First-principles data

a shorted capacitor of tetragonal (P4mm) KNbO3 (001) between Ag(001) electrodes, 17 cation planes thick, ending in KO, fcc Ag strained to fit the film, abrupt single-domain model | PBEsol on r2SCAN+rVV10 geometries (remark: the same calculation in HSE06 missed its lab check; sensitive to the k-mesh; carriers spilled into the film in r2SCAN+rVV10, so barriers and fields reflect a pinned band edge, not the interface) | n-type SBH (polarization away from the interface): 1.59 eV | electron barrier height for polarization directed toward the interface: 0.96 eV | p-type SBH (polarization away from the interface): -0.05 eV | φ_Bp at the interface where P points from the film into the electrode: 0.58 eV
SiO2(0001) (α-quartz, 9.7 geminal SiOH/nm²), ordered monolayer of the aminosilane C12H29NSi (O-H* + R-SiMe2(NMe2) → O-SiMe2R* + HNMe2, R = octyl), grafting density 2.44 molecules/nm², 2 per simulation cell | BEEF-vdW on rev-vdW-DF2 geometries (remark: this kind of calculation missed its lab check; such changes were mostly too negative) | coating-induced vacuum level shift without band bending: -0.98 eV
a-InGaZnO (In:Ga:Zn = 2:1:1), O atom (bonded to 3 In and 1 Ga; 2.90 Å from the defect) at an O vacancy holding one H (charge -1; as H on metal; the missing O was bonded to 3 In and 1 Zn; nearest metals Ga at 1.6 Å, In at 1.7 Å, In at 2.4 Å, Zn at 3.0 Å and In at 3.6 Å) | r2SCAN meta-GGA (remark: not checked against measurements; a learned potential made the glass; metals trap two of the electrons, and in HSE06 such forms are almost never as stable as charge +1; without the cell's charged background, about 0.2 eV higher per unit of positive charge; with the core hole its sign may differ) | initial-state ΔBE(O 1s) vs. the O mean in the defect-free film: 0.53 eV | O 1s binding energy shift without final-state effects, relative to the same atom in the absence of the defect: 0.19 eV
wurtzite AlN alloyed with Mg and Ta at 4.17% and 2.08% of the cation sites, respectively, σ = 0, monodomain, single SQS configuration, Al45Mg2TaN48 | r2SCAN meta-GGA (remark: not checked against measurements) | elastic modulus C11: 388 GPa | elastic modulus C12: 136 GPa | elastic modulus C13: 108 GPa | elastic modulus C33: 354 GPa | elastic modulus C44: 118 GPa
Langmuir–Hinshelwood reaction between MoOCl4* and H* giving MoOCl3* and HCl* on Mo/N-terminated beta-Mo2N(001) | RPBE//rev-vdW-DF2 (remark: probably too high; only an estimate, as no saddle converged) | E_act vs. separately adsorbed reactants: 1.18 eV
gas-phase dissociation ZnMe(SiCl3) → ZnMe + SiCl3 | ωB97M-V//ωB97X-D3(BJ) (remark: not checked against measurements) | bond dissociation energy D_0: 3.16 eV
an extra Mg atom in amorphous SiO2 of ordinary density, built by bond switching, charge +2, Fermi level at mid-gap, mean over cells' lowest sites | HSE06 on r2SCAN geometries (remark: not checked against measurements; the glass is a bond-switching model) | E_sol (ref. free Mg atom): -2.02 eV
gas-phase dissociation InMe2(NHMe) → InMe(NHMe) + CH3 | B2GP-PLYP-D3(BJ)//ωB97X-D3(BJ) (remark: not checked against measurements) | bond dissociation energy D_0: 2.64 eV
wurtzite-phase GaN, (0001) film, +1% biaxial strain, single-domain | DFT (PBEsol) (remark: not checked against measurements) | piezoelectric modulus d33,f of a laterally clamped film along the surface normal: 2.37 pm/V
indium gallium zinc oxide InGaZnO4 (space group No. 10), O_i–O_i pair, cation-ordered cell, minimum-energy defect configuration for every charge state | DD-r2SCAN (remark: the pair may not be bound; not checked against measurements) | (0/2-) level relative to the valence band maximum: 2.98 eV | shift per unit pressure of the (0/-2) defect level measured from the valence band edge, E_T − E_V: -11 meV/GPa | linear pressure coefficient of E_CBM − ε(0/-2): 34 meV/GPa
Dy-doped wurtzite AlN with Dy on 4.17% of cation sites, stress-free, Al46Dy2N48 SQS supercell, one configuration | DFT-LDA (remark: not checked against measurements) | lattice constant a: 3.117 Å | unit-cell dimension along the c axis: 4.973 Å
otherwise H-covered Si(001)-2×1, reaction C2H4(g) → C2H4* (addition to dangling bonds; one C atom bonds to each site) at the two atoms of one dimer (bare Ge and bare Ge), 2.36 nm² cell | rev-vdW-DF2//r2SCAN+rVV10 (remark: not checked against measurements) | adsorption energy before reaction (negative if bound): -0.61 eV | reaction energy relative to the separated reactants: -1.27 eV
Si2H6* → 2 SiH3* on Cl-precovered Rh(111) (6.0 Cl/nm²), supercell area of 1.01 nm² | rev-vdW-DF2 (remark: not checked against measurements; it may split as it lands; a bond is so stretched that an adsorbate may be little more than its pieces; an adsorbed state may be short-lived) | energy of reaction with all species adsorbed separately: -3.26 eV
wurtzite Al0.67Sc0.33N with Lu on 4.17% of the cation sites, stress-free, one quasi-random Al30Sc16Lu2N48 cell | r2SCAN meta-GGA | static dielectric constant perpendicular to c at fixed strain: 9.65 | static k value along c at fixed strain: 13.35
[La(H2O)9]³⁺(aq) + C5H7O2⁻(aq) ⇌ [La(C5H7O2)(H2O)7]²⁺(aq) + 2 H2O, ligand, in any protonation state: acetylacetonate | ωB97M-V/C-PCM//B3LYP-D4 with no outer waters (remark: the same calculation in ωB97M-V/SMD missed its lab check) | log10 K_assoc at T = 25 °C: 19.7
regular Zn-O bond near the a-HfO2/a-In3GaZn2O8 interface, 0.4 Å into the amorphous HfO2 from interface 2, total charge 0, reaction: Zn-O + H2 → Zn-H + H-O | HISS + transition-state theory with a kT/h prefactor (remark: one path at one site in one model; the bonds that change differ from those named; not checked against measurements) | log₁₀ of the forward reaction rate (s⁻¹) including zero-point energy at 125 °C: 0.2 | log₁₀ of the forward reaction rate (s⁻¹) including zero-point energy at 400 °C: 5.6 | base-10 logarithm of the reverse rate constant (s⁻¹) including zero-point energy at 125 °C: 2.0 | base-10 logarithm of the reverse rate constant (s⁻¹) including zero-point energy at 400 °C: 6.7
molybdenum silicide MoSi2 (space group No. 139), vacancy-assisted Ru migration, on the Mo sublattice, in a pair with one Mo vacancy | optB86b-vdW on r2SCAN geometries (remark: not checked against measurements; an upper bound; activation energies built on it missed their lab check) | migration energy in the (001) plane: 5.89 eV | upper-bound activation energy for migration in three dimensions: 7.75 eV | highest saddle-point energy for solute jumps, relative to the most stable solute–vacancy pair: 4.78 eV
tetragonal (P42/nmc) Hf0.5Zr0.5O2 with Al on 6.25% of the cation sites and compensating vacancies on 1.56% of the O sites, clamped to the polar phase's (111) plane at -2% biaxial strain, in its own lowest orientation, one quasi-random Hf15Zr15Al2O63 cell | r2SCAN meta-GGA (remark: not checked against measurements; the tetragonal cell is distorted, and is tetragonal only on average) | average high-frequency dielectric constant ε_∞: 4.70
amorphous TiO2 with 4.1 OH per nm², reaction [C5H7O2]* + Ru(tmm)(CO)3 → [C5H7O2]Ru(tmm)(CO)2* + CO (Ru(tmm)(CO)3 = tricarbonyl(trimethylenemethane)ruthenium) at a full inhibitor layer of acetylacetone (enol) (bound by Hacac + OH* → C5H7O2* + H2O; 2.0 per nm²), less one molecule per cell,, 1.46 nm² cell | rev-vdW-DF2//r2SCAN+rVV10 (remark: not checked against measurements; one patch of a glass that a learned potential made) | adsorbed-product state energy with respect to the isolated reactants: 1.13 eV | ΔE, separated reactants → separated products: 1.31 eV
3R-MoS2 (space group R3m), interstitial Co | HSE06 hybrid DFT (remark: a lower state may be missing; less sure for a partly filled d or f shell; a charge may not be stable; this method missed its lab check) | (2+/+) level relative to the valence band maximum: 0.08 eV | (2+/+) level's depth below the conduction band minimum: 1.26 eV
a-MoO3 with 4.1 OH/nm² (Mo native oxide model), reaction butanal → C4H7O* + H* (as an enolate), surface cell area 1.46 nm² | r2SCAN+rVV10 (remark: not checked against measurements; one patch of a glass that a learned potential made) | adsorbed-product state energy with respect to the isolated reactants: -0.59 eV
wurtzite-type ZnO(0001) capacitor with N-terminated TaN(111) electrodes at zero bias, sharp-interface monodomain model, 8 cation planes, TaN (NaCl prototype, Fm-3m) strained to the film's in-plane cell | r2SCAN+rVV10 (remark: not checked against measurements; an electrode reconstructed) | relative change in out-of-plane lattice spacing from bulk to film center at the same in-plane lattice: -0.1 %
gallium arsenide GaAs (space group No. 216), anti-phase boundary on the (110) plane, after a lateral shift from the ideal structure, 2% in-plane biaxial compressive strain, fault spacing 30 Å | HSE06 on r2SCAN geometries (remark: not checked against measurements) | calculated band gap reduction: 0.321 eV | ΔE_v relative to the perfect crystal: 0.140 eV | E_CBM − E_CBM(perfect crystal): -0.182 eV | calculated band gap of the unfaulted crystal: 1.473 eV
gas-phase dissociative electron attachment e⁻ + SbH2(NMe2) → SbH2 + NMe2⁻ | r2SCAN-D4//ωB97X-D3(BJ) (remark: not checked against measurements) | thermochemical threshold at 0 K: 1.39 eV